compound	space group	theory	reflectance (450 nm) [%]	reflectance (550 nm) [%]	reflectance (633 nm) [%]	reflectance (650 nm) [%]
Ti$_{2}$TaPtN	P4/mmm, no. 123	r2SCAN meta-GGA	52	52	54	53